La2Ni15Cu2 (R-3m) was studied in r2SCAN, where its electric field gradient (EFG) Vzz at lanthanum nuclei equals 7.02 ×10²¹ V/m², its η of the EFG at La equals 0.00, its absolute value of the nuclear quadrupole coupling constant of lanthanum equals 35.0 MHz, its La NQR frequency ν_NQR (highest line) equals 7.50 MHz, its electric field gradient (EFG) Vzz at copper nuclei equals 3.05 ×10²¹ V/m² and its η of the EFG at Cu equals 0.00.